{"compound": "GeSiTa2Y2", "space_group": "P4mm", "method": "r²SCAN", "basal-plane ρe-ph at room temperature [micro-ohm cm]": 77.54, "phonon-limited resistivity along the c axis at room temperature [micro-ohm cm]": 104.5, "electron-phonon coupling strength λ": 0.716, "electron MFP at room temperature [nm]": 2.738}
{"compound": "Ba3Lu2O7", "space_group": "I4/mmm", "system": "-1% (110) biaxial strain", "method": "r²SCAN", "remark": "without LO-TO splitting", "highest phonon wavenumber at q = 0 (without LO–TO splitting) [cm⁻¹]": 557}
{"compound": "MgPd2Y", "space_group": "P4/mmm", "method": "HSE06", "bulk modulus B [GPa]": 90}
{"compound": "Cd5S5SeZn", "space_group": "P3m1", "method": "r²SCAN", "cell length a [Å]": 4.131, "unit cell dimension c [Å]": 20.26, "D_calc [g/cc]": 4.806, "mean nearest-neighbour distance [Å]": 2.501}